Simulation summary

| Formula | Symmetry | System | experiment | Method | Remark | Result |
|---|---|---|---|---|---|---|
| scandium monotelluride | P6$_{3}$/mmc, no. 194 | Zr substituting for Sc (ZrSc), 1 in every 16 substituted | - | HSE06 | doubtful | average DOS within approximately ±0.4 eV of the Fermi level 0.502 states/eV per atom |
| ZrNiSi | Imm2 | (100) surface, 7.8 Å film | - | r2SCAN | - | γ$_{surf}$ 2.35 J/m² |
| Cs2 K1 Rb1 Se4 Te2 | Cm, no. 8 | - | - | PBEsol | - | V/N 34.6 Å³/atom |
| Ag2In3 | C2/m | (100) surface, 4.5 Å film | - | PBEsol | doubtful | average DOS within approximately ±0.2 eV of the Fermi level 0.468 states/eV per atom |
| ZrTiAg | - | (100) film, about 9 Å thick, with Cu for the outermost Ag | - | LDA | - | electron work function 3.34 eV |
| Sn2 Sr1 Zn1 | P2$_{1}$/m, no. 11 | (010) slab, d$_{slab}$ = 6.8 Å | - | HISS | - | average DOS within approximately ±0.2 eV of the Fermi level 0.462 states/eV per atom |
| α-PbO2-type germanium dioxide | - | - | GeO2 (amorphous): formation enthalpy -539.39 kJ/mol (298 K) | PBEsol | - | formation enthalpy -1.76 eV/atom |
| Sn3 Ti5 | P6$_{3}$/mcm, no. 193 | Lu substituting for Ti (LuTi) (8-fold site), 1 in every 20 substituted | - | optB88-vdW | - | average DOS within approximately ±0.4 eV of the Fermi level 0.997 states/eV per atom |